Simulation summary

compound	system	theory	remark	quadrupole interaction constant C_Q of the ⁷¹Ga nucleus [MHz]
amorphous phase of InGaZnO4 (270 K/ps quench)	Ga atom (bonded to 4 O; 3.80 Å from the defect) at an O vacancy holding two H (charge +2; as one H on metal and a hydroxyl; the missing O was bonded to 2 In and 2 Ga; nearest metals Ga at 1.8 Å, In at 2.0 Å, Ga at 2.4 Å, In at 2.6 Å and In at 3.7 Å)	LAK on r2SCAN geometries	such values missed their lab check; a learned potential made the glass	-14.7